Simulation summary

HSE06 predicts that the (11-20) surface of BaLaPd2P2 [P-3m1] (4.2 Å film) has a work function Φ of 3.10 eV.
HSE06 gives the (100) surface of TaNbPd [P4/nmm] (6.5 Å film) a work function Φ of 3.83 eV.
r²SCAN+SOC gives tetragonal AgGa2PtSr (100) [No. 129] (4.4 Å thin film) a work function Φ of 3.31 eV.
HSE06 predicts that orthorhombic Si3Ti2V (010) [No. 38] (3.7 Å thin film) has a work function Φ of 4.65 eV.
rMS-RPBEl predicts that tetragonal GaMoTa2 (110) [No. 123] (7.0 Å thin film) has a work function Φ of 4.78 eV.
PBEsol predicts that the (0001) surface of Ca4Zn2Al [R-3m] (8.4 Å film) has a work function Φ of 2.56 eV.
PBEsol predicts that orthorhombic FeNb5 (100) [No. 65] (9.1 Å thin film) has a work function Φ of 4.54 eV.
HSE06 gives monoclinic Ge3Se4 (010) [No. 12] (9.3 Å thin film) (remark: doubtful: this k-mesh is coarse for a metal) a work function Φ of 5.02 eV.